First-principles data

According to hybrid DFT (HSE06), Ge1 O12 Pb4 Zr3 (R3m) (remark: without LO-TO splitting) has a highest-frequency Γ mode without LO–TO splitting of 822 cm-1. At the DFT (r2SCAN) level, Bi3 Na1 (Cmmm) shows an intermediate principal plasma energy normalized to the largest of 0.90, a total solar absorptance of a smooth, flat surface of 33 %, a luminous transmittance in daylight (10 nm film) of 19 %, a Q_LSP (−ε′/ε″) at 633 nm of 0.63, a spectral reflectance at 633 nm of 69 % and a difference in %R between polarizations (λ = 633 nm) of 25 points. According to Boltzmann equation in r2SCAN+U, Ge1 Mn1 O6 Sn1 (P312) (temperature: 300) (remark: without scattering by spins) has an average κ_lat (r2SCAN+U, 300 K) of 30.1 W m-1 K-1, a κ_lat along the lowest-conductivity axis (T = 300 K, BTE, r²SCAN+U) of 29.72 W m-1 K-1 and a κL,max/κL,min at 300 K from the r²SCAN+U phonon BTE of 1.02. At the DFT (r2SCAN) level, N8 Sc3 Ta1 Zr3 (C2/m) shows an energy width ΔE of the transparent range above the lowest plasmon resonance of 1.02 eV, a hyperbolic window width ΔE of 0.15 eV, a metric chroma (C*) of 23, a CIELAB L* of 45, an a* value of -1 and a CIE 1976 colour parameter b* of -23. At the r2SCAN+rVV10 level, Cs5SnBi2P (P21/c) shows a volume per atom of 44.0 Å³/atom. At the DFT (r2SCAN) level, Mg1 Nb2 O3 Ta1 (P4/mmm) shows a magnetization M of 0.00 μB/atom. At the DFT (r2SCAN) level, Hg2ZnTe3 (Imm2) shows a ΔHf of -0.32 eV/atom. At the r2SCAN+rVV10 level, Cu1 Pt1 Rh1 Sn2 Zr2 (R3m) shows a ΔHf of -0.81 eV/atom. At the r2SCAN+rVV10 level, Se3 Si1 Tl1 (R-3) shows a magnetization M of 0.00 μB/atom. At the Boltzmann equation in PET-MAD, on a structure that the potential relaxed and DFT didn't level, Cs1 In1 Te3 Zr1 (P2_1/c) (temperature: 300) shows an average lattice thermal conductivity at 300 K from the Boltzmann transport equation with a machine-learned potential of 0.39 W m-1 K-1, a lattice contribution to the thermal conductivity at 300 K, maximum over all directions (Boltzmann transport, machine-learnt potential) of 0.84 W m-1 K-1, a LTC in the most thermally resistive direction at 300 K from the phonon Boltzmann equation with MLIP force constants of 0.15 W m-1 K-1, a max-to-min anisotropy ratio of the phonon thermal conductivity at 300 K from BTE calculations with a machine-learned force field of 5.46, a MLIP-BTE average κ_lat at 300 K with no isotope scattering of 0.39 W m-1 K-1 and an avg. phonon linewidth/frequency (300 K, BTE, ML potential) of 5.29 %. At the DFT-PBEsol level, Al4 Mg1 Pt2 (R-3m) shows a magnetization M of 0.00 μB/atom. According to hybrid DFT (HSE06), rutile osmium dioxide has a maximum magnetic moment on an individual atom of 0.88 μB and a Js of 0.00 T. At the DFT (r2SCAN) level, kagome CoSn shows a maximum magnetic moment on an individual atom of 1.11 μB, a Js of 0.00 T, an absolute spin polarisation at the Fermi level of 0.00 % and an energy gain of the FM state over the most stable alternative spin configuration of -26.6 meV per magnetic atom. According to DFT (r2SCAN), Pd5Si3 (Pbam) has a ρ_calc of 8.78 g cm⁻³, an E_compound − E_competing phases of 140 meV/atom, a cohesion energy of 4.81 eV/atom and a DOS at the Fermi level of 0.39 per eV per atom. At the linear response in r2SCAN level, Rh2Ge (Fm-3m) shows an EPC constant λ calculated with r2SCAN of 0.36. According to r2SCAN+U, Cr1 O12 Sr4 V3 (Cmmm) has a shear modulus of 116 GPa and a tensile modulus of 288 GPa.